| Crystal | Symmetry | Case | Method | Remark | Highest phonon wavenumber at q = 0 (without LO–TO splitting) [cm^-1] | experimental value |
|---|---|---|---|---|---|---|
| LaMo<sub>2</sub>Si<sub>2</sub>C | P4/mmm, No. 123 | uniaxial [110] strain of +0.8% | PBEsol | without LO-TO splitting | 544 | - |
| RbPtO<sub>6</sub>I | P312, No. 149 | - | r2SCAN+D3(BJ)-ATM | without LO-TO splitting | 670 | - |
| FeB-type HfSi | Pnma | at 2.5 GPa | r²SCAN | without LO-TO splitting | 421 | - |
| Rb<sub>4</sub>HClBr<sub>2</sub> | P2/m, No. 10 | uniaxial [001] strain of -3% | CHGNet 0.3.0+D3(BJ) (machine-learned potential) | without LO-TO splitting | 515 | - |
| PbSnSSe | R3m, No. 160 | (0001) biaxial strain, ε = +1.6% | r²SCAN | without LO-TO splitting | 223 | - |
| YFI2 | P63/mmc | +3% biaxial strain in the (11-20) plane, other dimensions held | HSE06+D3 | without LO-TO splitting | 297 | - |
| ε-Fe<sub>3</sub>N | - | - | MACE-MPA-0 (machine-learned potential) | without LO-TO splitting | 488 | - |
| AuAl | Pm-3m | - | HSE06 | without LO-TO splitting | 154 | - |
| Pd<sub>9</sub>Mg<sub>2</sub>Cd | P-3m1, No. 164 | - | SevenNet-0 (machine-learned potential) | without LO-TO splitting | 208 | - |
| YTaAs | I4/mmm, No. 139 | - | HSE06 | without LO-TO splitting | 223 | - |
| YNbO4 | P2/c | -2.4% uniaxial strain along [100] | HSE06 | without LO-TO splitting | 836 | unstrained YNbO4 (M fergusonite (monoclinic), C2/c): highest zone-centre phonon 832 cm⁻¹ (Raman-active modes only, Raman spectroscopy) |
| GaAl<sub>3</sub>As<sub>2</sub>PSb | Pm, No. 6 | (001) biaxial strain, ε = +0.5% | GFN1-xTB (tight binding) | without LO-TO splitting | 403 | - |